Calculated properties

Within rev-vdW-DF2, W_Ta in a sheet of MoTaS2Te2 (1 in 6) (remark: doubtful) is found to have a work function Φ of 4.95 eV.

V_In⁰ in InAg2Au3 (space group No. 187) (24-atom cell) was studied in HSE06 hybrid DFT (remark: doubtful), where its electronic DOS in a window of about ±0.4 eV centered on the Fermi energy equals 0.282 states/eV per atom.

Within DFT (PBEsol), L12 InPt3 is found to have an electronic DOS in a window of about ±0.2 eV centered on the Fermi energy of 0.756 states/eV per atom and an average electron speed at the Fermi level of 3.936 10⁵ m/s.

GaCdSbSe(11-20) (space group No. 160) (15.1 Å film) was studied in r²SCAN+SOC (remark: doubtful: it includes the strain energy of another functional's geometry), where its E_surf equals 0.43 J/m^2.

Neutral vanadium on the tantalum site (site 2 of 2) in VTa2TiC3 (space group No. 160) (28-atom cell) was studied in HSE06 hybrid DFT, where its electronic DOS in a window of about ±0.4 eV centered on the Fermi energy equals 0.422 states/eV per atom.

Within DFT (PBEsol), cubic boron nitride is found to have a strong optical absorption onset E_onset at 10 μm⁻¹ of 8.794 eV, a spectral reflectance at 589 nm of 13.55 %, a refractive index at a wavelength of 589 nm of 2.165, an imaginary part of the refractive index at 589 nm of 0.000, a refractive index at a wavelength of 193 nm of 2.461 and an imaginary part of the refractive index at 193 nm of 0.000. As measured, it has a refractive index of 2.1 (zincblende).

Within DFT-LDA, perovskite zinc metagermanate(0 0 1) (space group No. 62) (7.5 Å film) is found to have an ionization potential of 7.14 eV.

BiAuCaSe3(0 1 0) (space group No. 11) (6.0 Å film) was studied in HSEsol, where its CBM depth below vacuum equals 3.03 eV.

Se_i⁰ in Cu3AsSe4 (space group No. 31) (32-atom cell) was studied in HSE06 hybrid DFT, where its electronic DOS in a window of about ±0.4 eV centered on the Fermi energy equals 0.225 states/eV per atom.

Within r²SCAN+SOC, Cu4Ta5Ge4 (space group No. 87) (remark: doubtful: it includes the strain energy of another functional's geometry) is found to have a formation energy per atom of -0.28 eV atom⁻¹.

Within r²SCAN+rVV10, the (100) surface of Ir2Co (space group C2/m) (4.7 Å film) (remark: doubtful: it includes the strain energy of another functional's geometry) is found to have an E_surf of 3.39 J/m^2.

Within DFT (PBEsol), Fe_Co in PdPtCo2Si2 (space group No. 99) (12.5% Fe) is found to have an electronic DOS in a window of about ±0.4 eV centered on the Fermi energy of 0.789 states/eV per atom, a spin polarization near E_F of -21.05 %, a net spin magnetic moment per cell of 3.408 μB and a highest spin moment of any atom of 1.992 μB.

Within EAM (force field), Cu3NiCoPt (space group No. 8) is found to have a Hill-averaged shear modulus G_H of 57.76 GPa, a VRH Young's modulus of 155.2 GPa, a maximum zone-centre phonon frequency ω_max of the modelled cell of 290.6 cm⁻¹, a formation energy referenced to the Amm2 phases of PtNi2Cu3 and PtCo2Cu3 of 0.269 meV per atom, a Hill-averaged Poisson ratio of 0.344 and a longitudinal sound velocity v_l (polycrystalline) of 4.501 km s⁻¹.

Within DFT (PBEsol), the (001) surface of ScSbTe (space group Pnma) (14.5 Å film) is found to have a CBM depth below vacuum of 4.09 eV.

Within CHGNet 0.3.0 (machine-learned potential), PdBaO3 (space group No. 12) is found to have a mean atomic volume of 15.6 Å^3/atom.

Within DFT (PBEsol), Ni6GeTe2 (space group No. 107) is found to have an electronic DOS in a window of about ±0.4 eV centered on the Fermi energy of 0.675 states/eV per atom.

Within r²SCAN+rVV10, Co2Sn3 (space group P63/mmc) is found to have an electronic DOS in a window of about ±0.2 eV centered on the Fermi energy of 0.662 states/eV per atom.

Within HSE06 hybrid DFT, the (11-20) surface of FeCo3Ni2 (space group P3m1) (3.7 Å film) is found to have an electronic DOS in a window of about ±0.2 eV centered on the Fermi energy of 0.172 states/eV per atom, a spin polarization near E_F of 27.48 % and a highest spin moment of any atom of 3.294 μB.

A neutral Co-on-Pt antisite in Fe2Co2PtNi (space group P3m1) (36-atom cell) was studied in HSE06 hybrid DFT, where its electronic DOS in a window of about ±0.4 eV centered on the Fermi energy equals 0.347 states/eV per atom, its spin polarization near E_F equals -31.89 %, its net spin magnetic moment per cell equals 70.47 μB and its highest spin moment of any atom equals 3.411 μB.

Within DFT (PBEsol), potassium lead tribromide (space group No. 63) is found to have a mean atomic volume of 33.9 Å^3/atom.

Within r²SCAN+D3(BJ), V2TiHfSe8 (space group No. 12) is found to have an electronic DOS in a window of about ±0.4 eV centered on the Fermi energy of 0.401 states/eV per atom, a spin polarization near E_F of 66.10 % and a highest spin moment of any atom of 1.421 μB.

Within HISS, Al5CuPtSr (space group No. 44) is found to have an electronic DOS in a window of about ±0.4 eV centered on the Fermi energy of 0.227 states/eV per atom.

GaAuCa(1 1 0) (space group No. 12) (7.8 Å film) was studied in HSE06 hybrid DFT, where its electronic DOS in a window of about ±0.2 eV centered on the Fermi energy equals 0.562 states/eV per atom.

Within MACE-MPA-0 (machine-learned potential), InPt2Ba(11-20) (space group No. 194) (11.6 Å film) is found to have an E_surf of 0.76 J/m^2.

Within GAM, V_S⁰ (site 1 of 2) in PtLa4SeS2 (space group No. 10) (32-atom cell) is found to have an electronic DOS in a window of about ±0.4 eV centered on the Fermi energy of 1.299 states/eV per atom.

In3GaAl4N2P6 (space group Cm) was studied in MACE-MPA-0 (machine-learned potential), where its K_0 equals 81 GPa.

The (010) surface of Sr2CaIr (space group Pnma) (9.7 Å film) was studied in r²SCAN+SOC (remark: doubtful: the k-mesh, or the interpolation on it, may be too coarse), where its work function Φ equals 2.58 eV.

Within PBEsol+DMFT, Ni2Pt5PdCo4 (space group No. 1) is found to have a max. long-lived d moment (PM state) of 1.517 μB, a largest instantaneous d-electron local moment of 1.882 μB and a quasiparticle mass enhancement 1/Z of 2.999.

Within HISS, lithium peroxide(0 0 1) (space group No. 62) (6.2 Å film) (remark: doubtful: it includes the strain energy of another functional's geometry) is found to have an E_surf of 0.93 J/m^2.

Within PET-MAD-S 1.6 (machine-learned potential), SnBaS3(0 0 1) (space group No. 62) (7.3 Å film) is found to have an E_surf of 0.64 J/m^2.

Within MGGAC, Ge_Al in AlPtTcTi (space group No. 216) (25% Ge) is found to have a calculated widest gap in the density of states around E_F of 0.258 eV and a calculated electronic gap between occupied and empty levels of 0.000 eV.

Within r2SCAN meta-GGA, Sn4RhLa2 (space group No. 38) (remark: without LO-TO splitting) is found to have a maximum zone-center phonon frequency (no LO-TO splitting) of 222 cm⁻¹.